1. Y6InSe3S2 (C2/m): r2SCAN (remark: metallic, and in good metals electrons carry most of the heat) bulk over shear modulus 1.80, longitudinal sound speed 4.94 km/s, transverse sound speed 2.79 km/s, mean sound speed 3.10 km/s, Debye temperature 320 K, minimum lattice thermal conductivity 0.70 W/(m K)